Crystal	Space group	Method	Remark	G/A (ballistic) across (001) [×10¹⁵ S/m²]	G/A (ballistic) across (100) [×10¹⁵ S/m²]	G/A (ballistic) across (110) [×10¹⁵ S/m²]	G/A (ballistic) across (101) [×10¹⁵ S/m²]	G/A (ballistic) across (111) [×10¹⁵ S/m²]	Mean ballistic G/A, averaged over all planes [×10¹⁵ S/m²]
tetragonal ZrNi<sub>2</sub>Si<sub>2</sub>	I4/mmm	DFT (r2SCAN)	not checked against measurements	0.908	0.699	0.671	0.747	0.682	0.774